r2SCAN meta-GGA gives Fe2AuAl in I4/mmm, #139 an intensity reflection coefficient at 450 nm of 48 %, an intensity reflection coefficient at 550 nm of 56 %, an intensity reflection coefficient at 633 nm of 62 % and an intensity reflection coefficient at 650 nm of 63 %.
r2SCAN meta-GGA predicts that Ti8RhPd3 in P4/mmm, #123 has an intensity reflection coefficient at 450 nm of 56 %, an intensity reflection coefficient at 550 nm of 62 %, an intensity reflection coefficient at 633 nm of 62 % and an intensity reflection coefficient at 650 nm of 62 %.
r2SCAN meta-GGA predicts that Sr2Ni2GeN in Immm, #71 has an intensity reflection coefficient at 450 nm of 42 %, an intensity reflection coefficient at 550 nm of 53 %, an intensity reflection coefficient at 633 nm of 49 % and an intensity reflection coefficient at 650 nm of 48 %.
r2SCAN meta-GGA gives ZrPdSn in Pnma, #62 an intensity reflection coefficient at 450 nm of 49 %, an intensity reflection coefficient at 550 nm of 49 %, an intensity reflection coefficient at 633 nm of 50 % and an intensity reflection coefficient at 650 nm of 51 %.
r2SCAN meta-GGA gives Mg6AuIn in P-6m2, #187 an intensity reflection coefficient at 450 nm of 79 %, an intensity reflection coefficient at 550 nm of 77 %, an intensity reflection coefficient at 633 nm of 78 % and an intensity reflection coefficient at 650 nm of 79 %.
r2SCAN meta-GGA gives LiAg5Cl8 in I-4, #82 an intensity reflection coefficient at 450 nm of 5 %, an intensity reflection coefficient at 550 nm of 7 %, an intensity reflection coefficient at 633 nm of 5 % and an intensity reflection coefficient at 650 nm of 5 %.
r²SCAN+rVV10 gives CuInPoSe in I2_12_12_1, #24 an intensity reflection coefficient at 450 nm of 30 %, an intensity reflection coefficient at 550 nm of 31 %, an intensity reflection coefficient at 633 nm of 33 % and an intensity reflection coefficient at 650 nm of 34 %.
r2SCAN meta-GGA gives Ba2Mg3Zn6 in Cmmm, #65 an intensity reflection coefficient at 450 nm of 62 %, an intensity reflection coefficient at 550 nm of 65 %, an intensity reflection coefficient at 633 nm of 67 % and an intensity reflection coefficient at 650 nm of 67 %.
r2SCAN meta-GGA predicts that Co4Pt in I4/m, #87 has an intensity reflection coefficient at 450 nm of 62 %, an intensity reflection coefficient at 550 nm of 63 %, an intensity reflection coefficient at 633 nm of 65 % and an intensity reflection coefficient at 650 nm of 66 %.
r2SCAN meta-GGA predicts that Ce5Al in P6/mmm, #191 has an intensity reflection coefficient at 450 nm of 60 %, an intensity reflection coefficient at 550 nm of 65 %, an intensity reflection coefficient at 633 nm of 65 % and an intensity reflection coefficient at 650 nm of 65 %.
r2SCAN meta-GGA predicts that BaMgAgGe2 in I-4m2, #119 has an intensity reflection coefficient at 450 nm of 41 %, an intensity reflection coefficient at 550 nm of 45 %, an intensity reflection coefficient at 633 nm of 44 % and an intensity reflection coefficient at 650 nm of 44 %.
r2SCAN meta-GGA predicts that Ti3NbB4 in Amm2, #38 has an intensity reflection coefficient at 450 nm of 44 %, an intensity reflection coefficient at 550 nm of 46 %, an intensity reflection coefficient at 633 nm of 50 % and an intensity reflection coefficient at 650 nm of 51 %.